Within r2SCAN, orthorhombic CdBeSSe in No. 31 is found to have a static dielectric constant ε0 of 8.9. Within PBEsol, trigonal Hf2TiSiC4 in No. 156 (remark: doubtful) is found to have a static dielectric constant ε0 of 21.1. Within r2SCAN, CaSc2ZrO6 in R3 (at 2.5 GPa) is found to have a static dielectric constant ε0 of 16.8. orthorhombic SrCaI4 in No. 65 was studied in PBEsol, where its static dielectric constant ε0 equals 8.0. tetragonal Na2HgSiS4 in No. 121 was studied in PBEsol, where its static dielectric constant ε0 equals 9.4. Within PBEsol, triclinic GaB4As3PSb in No. 1 (-2.4% strain along [100], no Poisson relaxation) is found to have a static dielectric constant ε0 of 11.8. monoclinic Na4GaCl5 in No. 12 was studied in r2SCAN, where its static dielectric constant ε0 equals 10.9. orthorhombic Pb2SbAsO4I2 in No. 38 was studied in r2SCAN (remark: doubtful: two programs disagree under PBEsol), where its static dielectric constant ε0 equals 38.4.